When the La–H complex (La_Zr–Hᵢ) in Hf1 O4 Zr1 (Pc, No. 7) (polar orthorhombic phase, Hf and Zr in alternate (001) planes, charge -1, spin 1/2, about C1 symmetry, nucleus: Zr with 7 O at 2.12 to 2.38 Å and 1 H at 2.43 Å, with the most spin) is calculated with r²SCAN on HSE06 geometries (remark: hardly checked against measurements for such a metal; this charge is never the stable one; much of the isotropic part may be the PAW potential's error; the isotropic part is numerically unsure by about 3 MHz; the orbital term is left out, and may be large; the isotropic part lacks core polarization; in a test radical the isotropic part was over 25% off the all-electron value), the isotropic ⁹¹Zr hyperfine coupling a is 68.2 MHz.
When an O atom (bonded to 3 In and 1 Ga at 2.00 to 2.24 Å) (the lower in coupling of 2 such) in indium gallium oxide (amorphous, 2 In per 1 Ga) (pristine, quenched model 3) is calculated with LAK on r²SCAN geometries (remark: such values missed their lab check; a learned potential made the glass), the quadrupole coupling C_Q of ¹⁷O is -1.74 MHz.